First-principles data

| compound | symmetry | case | theory | remark | result |
|---|---|---|---|---|---|
| Al(C2H5)2* + RuCl2(CO)3* -> Al(C2H5)2Cl* + RuCl(CO)3* on Al/Ru-terminated RuAl (110) | - | - | optB88-vdW//rev-vdW-DF2 | this method puts whole depositions too far uphill | reaction energy with each species adsorbed separately -0.85 eV |
| Cu<sub>2</sub>O | Pn-3m | magnesium-for-copper substitution (MgCu), net spin 1 μB at charge 0 and 0 μB at charge -1, in a metastable form at charge -1 | HISS | it has rearranged away from the named sites; one vibration describes it poorly; such values missed their lab check | HR factor, q = 0, starting at the q = -1 geometry 15; effective mode energy in charge state 0, one-dimensional 0/-1 configuration coordinate 18 meV; effective mode energy in charge state -1, one-dimensional 0/-1 configuration coordinate 11 meV; emission linewidth at 0 K for hole capture by the -1 charge state 0.15 eV |
| planar-constrained hexagonal h-AlN doped with Si on 6.25% of cation sites and charge-balanced by 2.08% cation vacancies | - | clamped to the wurtzite phase's (0001) plane at +2% biaxial strain, one quasi-random Al44Si3N48 cell | DFT (LDA) | not checked against measurements | total energy relative to the wurtzite-structure film 238.3 meV per formula unit |
| SiH2(NHtBu)2 adsorbed on bare Si0.5Ge0.5(100), with buckled dimers (p(2×2)) | - | coverage 0.41 per nm², reacted: split into SiC4H12N (on Ge and Si) and C4H10N (on Si), 1 Si-N bond opened | RPBE-D3//r²SCAN+rVV10 | the same calculation in r2SCAN+rVV10 missed its lab check; one random arrangement of the alloy; other products may be lower | E<sub>ads</sub> for reactive adsorption from the gas phase (negative if exothermic) -1.99 eV |
| sixfold-coordinated site on ScF<sub>3</sub>(100) | - | reaction Sc(NMe2)2* + F* → Sc vacancy + ScF(NMe2)2(g) at a top Sc atom (originally bonded to 6 F), 1.62 nm² cell | rev-vdW-DF2//r²SCAN+rVV10 | not checked against measurements; a state may be metastable; includes a rearrangement of the surface; the vacancy's form may be peculiar to r2SCAN+rVV10 | desorption energy of the volatile etch product 4.31 eV |
| reaction HfI4(g) + 1/2 H2(g) + NH3(g) → HfN(s) + 4 HI(g) | - | - | RPBE//rev-vdW-DF2 | this method missed its lab check, putting depositions too far uphill | electronic reaction energy ΔE<sub>r</sub> 2.84 eV; free energy of reaction, ΔG<sub>r</sub>, at 200 °C and a partial pressure of 1 bar for each gas 1.62 eV; free energy of reaction, ΔG<sub>r</sub>, at 300 °C and a partial pressure of 1 bar for each gas 1.45 eV; free energy of reaction, ΔG<sub>r</sub>, at 400 °C and a partial pressure of 1 bar for each gas 1.28 eV |
| MnCl<sub>2</sub>(10-14) | - | reaction Mn(acnac)2* → Mn vacancy + Mn(acnac)2(g) (acnac = 4-iminopent-2-en-2-olate) at a top Mn atom (originally bonded to 5 Cl), 1.58 nm² cell | RPBE//r²SCAN+rVV10 | not checked against measurements; a structure isn't fully relaxed; another spin state is close in energy | desorption energy of the volatile etch product -0.58 eV |
| wurtzite GaN | P6<sub>3</sub>mc | germanium-for-gallium substitution complexed with the gallium vacancy (GeGa–VGa), net spin 3 μB at charge +1 and 2 μB at charge 0 | DFT-HSE06 | the spin is unsure | (+/0) CTL above the VBM 0.97 eV; (+/0) CTL below the CBM 2.25 eV |
| the gas-phase protolysis Ir(CH2CHCHCH2)Cp + HCOOH → Ir(CH2CHCHCH2)(HCOO) + CpH | - | - | ωB97X-D3(BJ) | - | reaction entropy change ΔS at 298 K and a pressure of 1 bar 15.3 J/(mol K); zero-point energy difference (products minus reactants) -4.1 kJ mol⁻¹ |
| the reaction NiCl2* → NiCl* + Cl* on Al/Ni-terminated NiAl(110) precovered with 5.3 C2H5 per nm² | - | 0.94 nm² cell | harmonic transition-state theory on optB88-vdW//rev-vdW-DF2 | the same calculation in rev-vdW-DF2 missed its lab check on clean surfaces' barriers; the layer rearranges into a lower form than its reference; the layer has a lower arrangement that the search missed; the saddle has no imaginary mode on a rigid slab; counts from the reactant's rearranged layer; the top may be too high, as its layer is in a higher form than the reactant's | log10 of the forward rate constant in s⁻¹ at 200 °C 9.2; log10 of the forward rate constant in s⁻¹ at 300 °C 9.8; log10 of the forward rate constant in s⁻¹ at 400 °C 10.3 |
| aqueous-phase, H<sub>2</sub>PO<sub>4</sub>⁻-mediated Si–N hydrolysis of the SiN_x cluster model Si(NH<sub>2</sub>)<sub>3</sub>-N(SiH<sub>3</sub>)<sub>2</sub> | - | 3 further explicit waters, etchant at 1 mol/L, associative path | ωB97M-V/C-PCM//B3LYP-D4 | this method missed its lab check; the change with temperature is unreliable; another of the molecules may react from a side branch more easily; a lower path may exist; ωB97M-V's Si-N barriers are far below those from measured etch rates | log10 of the per-bond transition state theory rate in s⁻¹ at 80 °C in 1 M etchant 0.0; log10 of the per-bond transition state theory rate in s⁻¹ at 160 °C in 1 M etchant 0.6 |
| gas-phase ligand exchange Sn(CH3)4 + Si(CH3)3(N(CH3)2) → Sn(N(CH3)2)(CH3)3 + Si(CH3)4 | - | - | ωB97M-V//ωB97X-D3(BJ) | not checked against measurements | enthalpy barrier at 298 K with respect to the free reactants on the singlet potential energy surface 199.6 kJ mol⁻¹ |
| MgZnO<sub>2</sub> | Pmc2<sub>1</sub> | interstitial phosphorus atom (P<sub>i</sub>), an ordered alloy | r²SCAN with HSE06 band edges | a lower state may be missing; an unsure finite-size correction; the host's gap may be too narrow | (3+/+) CTL above the VBM 2.42 eV; (3+/+) CTL below the CBM 1.44 eV |
| α-cristobalite SiO2(101) with 4.9 single silanols per nm² | - | reaction Y-O-H* + Zr(NMe2)4 → Y-O-Zr(NMe2)3* + HNMe2 (next cycle's ligand exchange; following O-H* + YCp3 → O-Y(C5H5)2* + CpH and then O-Y(C5H5)2* + H2O → O-Y(C5H5)(OH)* + CpH and then O-Y(C5H5)(OH)* + H2O → O-Y(OH)2* + CpH; the grafted Y is bonded to three O and one OH of the surface), 1.63 nm² cell | transition-state theory on RPBE//r²SCAN+rVV10 | r2SCAN+rVV10 missed its lab check on barriers; a barrierless path may exist; a lower path may exist; a surface group had already gained or lost an atom, unlike in the equation; the starting fragment isn't quite the equation's | decadic logarithm of the unimolecular rate constant (s⁻¹) for reaction of the adsorbed complex at 100 °C 7.9; decadic logarithm of the unimolecular rate constant (s⁻¹) for reaction of the adsorbed complex at 200 °C 9.0; decadic logarithm of the unimolecular rate constant (s⁻¹) for reaction of the adsorbed complex at 300 °C 9.7; decadic logarithm of the unimolecular rate constant (s⁻¹) for reaction of the adsorbed complex at 400 °C 10.1 |
| amorphous indium gallium oxide with an atomic In:Ga ratio of 1:5 | - | O atom (bonded to 3 Ga; 1.73 Å from the defect) at interstitial H (charge +1; as a hydroxyl; nearest metals Ga at 2.3 Å, In at 2.4 Å, Ga at 2.5 Å, In at 2.7 Å and Ga at 2.8 Å) | LAK on r²SCAN geometries | such values missed their lab check; a learned potential made the glass | ¹⁷O quadrupole coupling C_Q (eQV_zz/h) 5.34 MHz |
| tetragonal (P42/nmc) HfO2 with Mg on 6.25% of the cation sites and W on 6.25% of the cation sites | - | stress-free, one quasi-random Hf28Mg2W2O64 cell | DFT-HSE06 | not checked against measurements; the tetragonal cell is distorted, and is tetragonal only on average | shortest pseudocubic lattice parameter 5.053 Å; intermediate axis length of the pseudocubic unit cell 5.063 Å; length of the longest pseudocubic cell edge 5.277 Å |
| a Si dangling bond (backed by two Si and one O) with added H near the interface of HfSiO4 on Si(001) | - | 0.6 Å into the Si from interface 2, the lower (001) face of Si against HfSiO4 | HISS | one site in one model; shallow levels aren't counted; a lower structure may be missing | charge state of lowest formation energy over the whole Si band gap 0.00 e |
| Si<sub>2</sub>N<sub>2</sub>O | Cmc2<sub>1</sub> | aluminum-for-silicon substitution complexed with a boron-for-silicon substitution (AlSi–BSi), in its lowest form at each charge | DFT-HSE06 | the supercell may bias an open shell's anisotropy; not checked against measurements | lowest eigenvalue of the elastic dipole tensor in charge state -1, with the Fermi level at the VBM (positive for lattice expansion) -2.8 eV; intermediate principal value of the force dipole tensor (elastic dipole, positive for dilation of the crystal) in the -1 charge state, E<sub>F</sub> at the valence band top 0.8 eV; elastic dipole tensor, max. principal value (q = -1, E<sub>F</sub> at VBM, > 0 for expansion) 1.7 eV |
| adsorbate-free Au(111) surface | - | ordered monolayer of the amine C4H11N (R-NH2 → RNH2*, R = butyl), 4.58 molecules per nm², 1 per cell | rev-vdW-DF2 | without the herringbone reconstruction | gauche defect count of the molecular tails 0 per cell; average number of bonds to the surface 1 per molecule; length of the bond between the molecule's nitrogen atom and the surface gold atom 2.46 Å |
| gas-phase dissociative ionization e⁻ + Zr(vinyl)(NMe2)3 → Zr(vinyl)(NMe2)2 + NMe2⁺ (rearranged) + 2 e⁻ | - | - | ωB97M-V//ωB97X-D3(BJ) | not checked against measurements | 0 K thermochemical threshold energy 9.54 eV |
| Si | Fd-3m | interstitial Hf at the perfect 60° dislocation, Burgers vector 1/2⟨110⟩, line along ⟨110⟩, glide plane (111), core structure: glide set, with a 5/7 ring and its core atoms paired along the line, one defect per 15.4 Å of line | dielectric-dependent r²SCAN hybrid on r²SCAN geometries | the same calculation in r2SCAN missed its lab check | E<sub>b</sub> to the dislocation (q = +1, E<sub>b</sub> > 0 attractive) 1.40 eV |
| otherwise bare Si(001)-2×1 surface with a full top layer of Ge atoms | - | neutral Sb atom on Si's site, 2.36 nm² cell | r²SCAN+rVV10 | this method missed its lab check; may include the trapping of the dopant's carrier; the reference's carrier lies at the surface, so it depends on that one's depth | E<sub>seg</sub>(9→2), negative = favourable -0.73 eV |
| Nb<sub>4</sub>N<sub>3</sub> | I4/mmm | interstitial platinum atom (Pt<sub>i</sub>) | RPBE on r²SCAN geometries | not checked against measurements | E<sub>sol</sub>(Pt) vs. bulk Pt 3.80 eV |
| fluorine-terminated (110) face of rutile TiO<sub>2</sub> with 5.2 bridging and 5.2 singly coordinated F per nm² | - | etch step *TiF + *O + HF(g) + H2O(g) → *TiF-F + *O-H + H2O(g) (HF splitting its H-F bond over TiF and O, with H2O as the proton's relay), 1.15 nm² cell | r²SCAN+rVV10 | sensitive to the slab's thickness; the surface is metastable, as it has a lower form | equilibrium length of the newly formed Ti-F bond in the optimized product structure 1.79 Å; equilibrium length of the newly formed O-H bond in the optimized product structure 0.98 Å |